{"compound": "Mg_Ga near the a-HfO2/a-InGa3Zn2O8 interface", "system": "in the amorphous InGa3Zn2O8, 2.9 Å away from interface 1", "method": "HISS", "remark": "one site in one model; the same calculation in HSE06 missed its lab check", "Fermi level above the amorphous InGa3Zn2O8 VBM at which charge states +1 and 0 have equal formation energy [eV]": 2.10, "Fermi level above the amorphous InGa3Zn2O8 VBM at which charge states 0 and -1 have equal formation energy [eV]": 1.99}
{"compound": "interstitial O near the a-Al2O3/a-InGa3Zn2O8 interface", "system": "d = 2.9 Å from interface 2 into a-Al2O3, bonding: 2 O (q = +2), 3 Al (q = -2)", "method": "HISS", "remark": "one site in one model; the glass itself may hold the carrier; the same calculation in HSE06 missed its lab check", "Fermi level above the amorphous InGa3Zn2O8 VBM at which charge states +2 and +1 have equal formation energy [eV]": 0.63, "Fermi level above the amorphous InGa3Zn2O8 VBM at which charge states 0 and -2 have equal formation energy [eV]": 2.83}